DFT results

Crystal, Symmetry, Case, Method, Result
ordered Sr1.25Ca0.75Si, Pm, "substitutional scandium impurity at the strontium site (site 3 of 5), sublattice concentration 1/10", r2SCAN, length of lattice vector a 7.932 angstrom; unit-cell edge length b 4.939 angstrom; length of lattice vector c 9.269 angstrom; mean dopant–neighbour distance over the 11 closest atoms 3.545 angstrom; per-atom volume change ΔV/V_0 -2.558 %
Ti-Rh compound Ti2Rh3, -, "slab model of the (001) surface, approximately 8 Å thick", MS0, DOS within ~0.2 eV of E_F 1.010 states/eV per atom